Calculated properties

* low-density non-crystalline InGaZnO4 (mass density 5.24 g/cm³), Zn atom (bonded to 3 O; to 4 O without the defect; 2.53 Å from the defect) at an O vacancy (charge +2; the missing O was bonded to 1 In and 3 Zn; nearest metals In at 2.2 Å, Zn at 2.3 Å, Zn at 2.4 Å, Zn at 2.5 Å and Ga at 3.6 Å): LAK on r2SCAN geometries (remark: such values missed their lab check; a learned potential made the glass; includes a lasting rearrangement of the glass) ⁶⁷Zn quadrupole coupling C_Q (eQV_zz/h) 50.8 MHz